Simulation summary

crystal	space group	case	functional	remark	lattice thermal conductivity at 300 K (with only the defect's mass change) [W/(m K)]
4H-SiC	P63mc	Pt on Si's site, 4H polytype, hexagonal (h) Si site, charge -1, 3 unpaired electrons, no free-carrier scattering, 1e20 defects/cm³, averaged over directions	PBEsol (partly with r²SCAN force constants) + T-matrix and Boltzmann transport	the same calculation in r2SCAN missed its lab check on dopants that give free carriers; leaves out scattering by the defect's spin or reorientation; from a small supercell, whose images affect the defect strongly	130